Simulation summary

| crystal | case | method | remark | Fermi-referenced Ru 3d5/2 XPS binding energy calibrated to a single measured peak [eV] | XPS chemical shift of Ru 3d5/2 from the substrate component [eV] |
|---|---|---|---|---|---|
| (2×2)-O/Ru(0001) (0.25 ML, hcp hollow) | surface Ru atom (bonded to 9 Ru, and to N of the adsorbate; 1.2 Å below the adsorbate-free surface's top heavy atom) beside the adsorbed product of the step N2H4 → NHNH2* + H* (N2H4 dissociates at a bond to H), surface coverage 0.99 nm⁻² | PBEsol ΔSCF on r2SCAN+rVV10 geometries | the product may have lower forms | 279.71 | -0.28 |